SnSi9C2 in Cm, -1% uniaxial strain along [010]
functional: PBEsol
longest C bond length in the first coordination shell: 2.181 angstrom
strain averaged over the two transverse directions: 0.223 %